With DFT-r2SCAN, we obtain for trigonal ZrHfC (P3m1, #156) a formation energy of -0.70 eV/atom.
With DFT-r2SCAN, we obtain for orthorhombic Al3In8Sr3 (Immm, #71) a formation energy of -0.33 eV/atom.
With r²SCAN+rVV10, we obtain for rhombohedral CdKRb3Cl6 (R-3c, #167) a formation energy of -2.10 eV/atom.
Calculations on monoclinic Al6GaHf2 (C2/m, #12) with DFT-r2SCAN yield a formation energy of -0.29 eV/atom.
With r²SCAN+rVV10, we obtain for orthorhombic Y2Te2Se (Ibam, #72) a formation energy of -1.77 eV/atom.
Calculations on NaAuS4O14 (P21/c) with DFT-r2SCAN yield a formation energy of -1.25 eV/atom.
With DFT-r2SCAN, we obtain for tetragonal Pd2SrBa2 (P4/mbm, #127) a formation energy of -0.47 eV/atom.
Calculations on orthorhombic Sn3GaTi12 (Pmmm, #47) with DFT-r2SCAN yield a formation energy of -0.33 eV/atom.
Calculations on tetragonal GaPd5Mg4 (P4/mmm, #123) with DFT-r2SCAN yield a formation energy of -0.70 eV/atom.
Calculations on monoclinic GaSr2Ba8 (C2/m, #12) with DFT-r2SCAN yield a formation energy of -0.06 eV/atom.
Calculations on BaMgIn6 (P4/mmm) with DFT-r2SCAN yield a formation energy of -0.33 eV/atom.
With r²SCAN+rVV10, we obtain for tetragonal RbFrH2Cl4 (I422, #97) a formation energy of -1.48 eV/atom.
Calculations on tetragonal ZnPbBr4 (I4_1/amd, #141) with r²SCAN+rVV10 yield a formation energy of -0.97 eV/atom.
With r²SCAN+rVV10, we obtain for rhombohedral Y8GeAs3Te4 (R-3m, #166) a formation energy of -1.70 eV/atom.
Calculations on tetragonal Sn3AuCa4 (P4/mmm, #123) with DFT-r2SCAN yield a formation energy of -0.73 eV/atom.
With DFT-r2SCAN, we obtain for monoclinic Ni4Ti3P4 (Pm, #6) a formation energy of -1.02 eV/atom.
With DFT-r2SCAN, we obtain for monoclinic RhLi3O4 (C2/m, #12) a formation energy of -1.61 eV/atom.
Calculations on rhombohedral CrBe2TlF8 (R-3, #148) with r²SCAN+U yield a formation energy of -3.11 eV/atom.
With DFT-r2SCAN, we obtain for orthorhombic IrCo2Sc6 (Immm, #71) a formation energy of -0.39 eV/atom.
Calculations on monoclinic ordered USe1.5S0.5 (C2/m, #12) with r²SCAN+rVV10 yield a formation energy of -1.58 eV/atom.
With DFT-r2SCAN, we obtain for orthorhombic AlMg2Ba (Cmcm, #63) a formation energy of -0.12 eV/atom.
With r²SCAN+U, we obtain for orthorhombic CrZnMg14O16 (Pmmm, #47) a formation energy of -2.86 eV/atom.
Calculations on tetragonal Y8Ca (I4/mmm, #139) with DFT-r2SCAN yield a formation energy of 0.09 eV/atom.
Calculations on monoclinic Y2Se3 (yttrium(III) selenide) (C2/c, #15) with r²SCAN+rVV10 yield a formation energy of -2.17 eV/atom.